DFT results

low-density amorphous structure of InGaZnO<sub>4</sub> at 5.53 grams per cubic centimetre, Zn atom (neighbours O at 1.88, 1.95, 2.05 and 2.12 Å; nearest metal In at 2.96 Å; 2.42 Å from the defect) at an O vacancy (charge +1; the missing O was bonded to 2 In and 2 Zn; nearest metals In at 1.9 Å, In at 2.2 Å, Zn at 2.4 Å, Zn at 3.1 Å and Zn at 3.6 Å)
functional: LAK on r²SCAN geometries
remark: a learned potential made the glass; this form is never the stable one in HSE06
net s spin on the atom (in its PAW sphere): 0.005 electrons
net p spin on the atom (in its PAW sphere): 0.003 electrons
net d spin on the atom (in its PAW sphere): 0.006 electrons